Calculated properties

[MACE-MPA-0 (machine-learned potential)] cubic ordered Hf0.25Zr0.75CoFeIn (P-43m, no. 215): volume = 15.8 Å³/atom
[r2SCAN] orthorhombic intermetallic Pt2Ni2AgRu3 (Pmm2, no. 25): calculated density = 13.96 g cm⁻³, average nearest-neighbor distance = 2.566 angstrom
[HSE03] tetragonal nickel gallium phosphide Ni5GaP (P4/mmm, no. 123), biaxial ε∥ = +1%, (100) plane: calculated band gap = 0.00 eV
[HSE06] rhombohedral ordered Zn0.4Cd0.6S0.6Se0.4 (R3m, no. 160): calculated band gap = 1.60 eV
[PBEsol] Mn2Pd3Ni (C2/m): calculated density = 9.874 g cm⁻³, average nearest-neighbor distance = 2.619 angstrom, length of lattice vector a = 8.256 angstrom, unit-cell edge length b = 3.883 angstrom, lattice constant c = 5.291 angstrom, lattice parameter β (conventional cell) = 104.7 deg
[N12] Hg3SnSe3Te (Amm2): ΔEf = -0.11 eV atom⁻¹
[PBEsol] cubic intermetallic W3Sn (Pm-3n, no. 223): DOS within ~0.2 eV of EF = 0.534 states/eV per atom
[PBEsol] KNi2Sb2P2 (Immm), +3% shear strain between [010] and [001]: DOS within ~0.2 eV of EF = 0.412 states/eV per atom, strain energy per atom = 1.170 meV atom⁻¹, τ_shear = 0.508 GPa
[HSE06] orthorhombic intermetallic Mo2NiCuAl4 (Amm2, no. 38): DOS within ~0.2 eV of EF = 0.405 states/eV per atom
[HSE06] rhombohedral silver indium fluoride AgIn2F7 (R-3m, no. 166), uniaxially strained by -0.75% along [0001]: length of lattice vector a = 3.833 angstrom, lattice constant c = 31.89 angstrom, calculated density = 5.776 g cm⁻³, average nearest-neighbor distance = 2.182 angstrom, minimum first-shell distance around Ag = 2.521 angstrom, longest Ag bond length in the first coordination shell = 2.780 angstrom
[HISS] orthorhombic ordered Ga0.25Al0.75P0.5As0.5 (Amm2, no. 38), biaxial ε∥ = -1.6%, (010) plane: calculated band gap = 2.10 eV
[SOGGA] hexagonal zirconium niobium aluminum carbide ZrNb2AlC2 (P6_3/mmc, no. 194): ΔEf = -0.71 eV atom⁻¹